At the MS-PBEl level, a CaSb(10$\bar{1}$0) slab (space group P6$_{3}$/mmc, no. 194) (16.4 Å thick film) (remark: doubtful: the cells may differ in a second way, such as a distortion that only some of them made, so their differences needn't come from the stated change) shows a surface energy of 0.39 J m-2.